DFT (PBEsol) predicts that the band of the umbrella of CH3 bonded to O (one mode per cell) at the reacting site after the step O-H* + SiMe3(OMe) → O-SiMe2(OMe)* + CH4 on a-SiO2 (4.1 OH/nm²) (supercell cross-section 1.5 nm²) (remark: not checked against measurements; one small patch, and a learned potential made the glass; the product may have lower forms; rough, from few k-points) has an infrared intensity (per cell, summed over both in-plane directions) of 0.6 km/mol.